First-principles data

- Sr5CaGa4As8 in C2: HSE06 average distance from Ca to its 4 nearest neighbors 3.011 Å, average distance from Sr to its 4 nearest neighbors 3.145 Å
- triclinic Al2 Ca2 Mg1 Se6 in No. 1: HSE06 average distance from Ca to its 4 nearest neighbors 2.857 Å
- monoclinic Ca1 N4 Sb4 Sr3 in No. 8: r2SCAN average distance from Ca to its 4 nearest neighbors 2.492 Å, average distance from Sr to its 4 nearest neighbors 2.620 Å
- monoclinic Ca1 Mg5 N4 in No. 5: r2SCAN average distance from Ca to its 4 nearest neighbors 2.362 Å, average distance from Mg to its 4 nearest neighbors 2.176 Å